Simulation summary

monoclinic SnGeSi4C4 (Cm) by DFT (r2SCAN) => density 4.474 g/cm³, mean distance to the nearest neighbour 1.961 Å, lattice constant a 17.39 Å, lattice constant b 3.251 Å, lattice constant c 4.790 Å, β of the conventional cell 105.5 °
cubic KNa3Nb4O12 (Im-3m) by hybrid DFT (HSE06) => density 4.550 g/cm³, mean distance to the nearest neighbour 2.133 Å, lattice constant a 7.885 Å, mean distance from K to its 12 nearest neighbours 2.801 Å, mean distance from Na to its 12 nearest neighbours 2.783 Å
CrSb3Se6S2 (C2/m) by r²SCAN+rVV10 => density 5.358 g/cm³, mean distance to the nearest neighbour 2.569 Å, lattice constant a 12.91 Å, lattice constant b 7.503 Å, lattice constant c 7.468 Å, β of the conventional cell 125.1 °
tetragonal Fe13Co2Ir (P4/mmm) by DFT (r2SCAN) => density 9.090 g/cm³, mean distance to the nearest neighbour 2.470 Å, lattice constant a 5.742 Å, lattice constant c 5.740 Å, mean distance from Ir to its 8 nearest neighbours 2.519 Å, mean distance from Co to its 8 nearest neighbours 2.486 Å